DFT results

Compound; Symmetry; System; Method; Result
CoNiP; P-62m; on the lattice of RhNiP; DFT-PBEsol; "density of states within about 0.2 eV of the Fermi energy 0.751 states/eV per atom; spin polarization near EF -19.44 %; maximum site-projected spin moment 0.108 μB"
Cs2RbMg3H9; R-3m; -; DFT-HSE06; calculated minimum direct energy gap 4.464 eV